Calculated properties

Formula & Case & Theory & Ni–P nearest-neighbour bond length for charge +2 [Å] & Ni–P nearest-neighbour bond length for charge +1 [Å] \\
\hline
zinc-blende indium(III) phosphide & nickel interstitial & DD-RSH-CAM & 2.50 & 2.50 \\